Computed values

Within r2SCAN meta-GGA, a (010)-oriented surface of Ca₂BiO₂(AsO₄) [Cmc2₁, orthorhombic] is found to have a surface energy per unit area of 0.62 J m-2. A (011̄2)-oriented surface of Zr₄O [R3̄, rhombohedral] was studied in r2SCAN meta-GGA, where its surface energy per unit area equals 1.98 J m-2. Within r2SCAN meta-GGA, a (100)-oriented surface of B1 CeN is found to have a surface energy per unit area of 0.90 J m-2. Within r2SCAN meta-GGA, a (130)-oriented surface of Ta₂Cr₃Si [Cmcm, orthorhombic] (spin polarization neglected) is found to have a surface energy per unit area of 3.30 J m-2. Within r2SCAN meta-GGA, a (101̄3)-oriented surface of Ta₃VCr₇Al [P3m1, trigonal] (spin polarization neglected) is found to have a surface energy per unit area of 3.19 J m-2. Within r2SCAN meta-GGA, a (100)-oriented surface of Sr₂Ca₂In₂N [I4₁/amd, tetragonal] is found to have a surface energy per unit area of 0.67 J m-2. A (112̄2)-oriented surface of CoTe [P6₃/mmc, hexagonal] was studied in r2SCAN+rVV10, where its surface energy per unit area equals 0.86 J m-2. Within r2SCAN+rVV10, a (110)-oriented surface of α-SrSiO₃ is found to have a surface energy per unit area of 0.98 J m-2.